Computed values

r²SCAN+rVV10 run on Ru(0001), with a full layer of H in fcc hollows, surface Ru atom (bonded to 4 H and 9 Ru; 0.1 Å above the adsorbate-free surface's top heavy atom) beside intact adsorbed CF, coverage 0.99 per nm² (remark: at best metastable, as a reacted form is lower; a bond of the surface opens) finished: shortest bond length Ru-H = 1.59 Å, longest bond length Ru-H = 1.82 Å, shortest bond length Ru-Ru = 2.71 Å, longest bond length Ru-Ru = 2.75 Å